We ran PET-MAD-S 1.6 (machine-learned potential) on rock-salt NbC (Fm-3m) and found that its formation energy from the elements is -0.68 eV/atom. Experimentally, it has a formation enthalpy of -33.2 kcal/mol (298 K). We ran rSCAN on InB2Sb3 (P3m1) (at 1.5 GPa) and found that its computed VBM–CBM gap is 0.00 eV. We ran PBEsol on NbTaLu2O8 (P2) and found that its direction-averaged hole mass mh (harmonic mean) is 1.724 m_0. When WTeO6 (P4/mmm) (at 15 GPa) is calculated with r²SCAN+SOC, the cell volume per atom is 12.7 Å^3/atom. We ran MS2 on Si3Ge5 (P3m1) and found that its cell volume per atom is 21.8 Å^3/atom. When HfTiO4 (P21) (+3% uniaxial strain along [001]) is calculated with r2SCAN, the distance from oxygen to the furthest atom in its first coordination sphere is 2.271 Å and the mean transverse normal strain is -0.604 %. We ran PBE on GeSi5 (Cmc21) and found that its computed VBM–CBM gap is 0.44 eV. We ran PBE+D3(BJ) on AgAuI2 (P3m1) and found that its formation energy from the elements is -0.23 eV/atom.